formula & symmetry & functional & remark & formation enthalpy [eV per atom] \\
\hline
ScBi2SbSe6 & Cm & LDA & doubtful: it includes the strain energy of another functional's geometry & -0.64 \\
scandium ruthenium telluride Sc$_6$RuTe$_2$ & P-62m, #189 & r2SCAN+rVV10 & doubtful: it includes the strain energy of another functional's geometry & -0.82 \\
barium strontium oxide BaSr$_2$O$_3$ & Immm, #71 & MACE-MPA-0+D3(BJ) (machine-learned potential) & - & -2.88 \\
Y$_2$FeRu$_3$As$_2$P$_2$ & C2, #5 & PBEsol & - & -0.91 \\
Ca-La-Ru compound CaLa$_2$Ru & C2/m, #12 & PET-MAD-S 1.6 (machine-learned potential) & - & -0.24 \\
Ni5S7O & Cm & HSE06 & doubtful: it includes the strain energy of another functional's geometry & -0.27 \\
Pt-Ag compound Pt$_5$Ag & P4/mmm, #123 & MS-PBEl & doubtful: it includes the strain energy of another functional's geometry & 0.02 \\
yttrium indium selenide Y$_4$InSe$_3$ & I4/mmm, #139 & LDA & doubtful: it includes the strain energy of another functional's geometry & -1.57 \\
ruthenium palladium silicide RuPdSi$_4$ & R-3m, #166 & rMS-RPBEl & doubtful: it includes the strain energy of another functional's geometry & -0.25 \\
barium strontium titanium oxide BaSr$_5$Ti$_4$O$_{14}$ & Cmmm, #65 & SevenNet-0 (machine-learned potential) & - & -3.12 \\
Mo2Mn2VCo & C2/m & PBEsol & - & -0.11 \\
TiMoS2Se2 & Pm & LDA & doubtful: it includes the strain energy of another functional's geometry & -1.01 \\
Sc2CuGa2 & C2/m & PET-OMat-S (machine-learned potential) & - & -0.53 \\
Sr2Ag2In & C2/c & PBEsol & - & -0.36 \\
BaAlGaO4 & P63 & SOGGA11 & - & -2.29 \\
lead cadmium tin telluride PbCdSn$_2$Te$_4$ & C2/m, #12 & rev-vdW-DF2 & doubtful: it includes the strain energy of another functional's geometry & -0.32 \\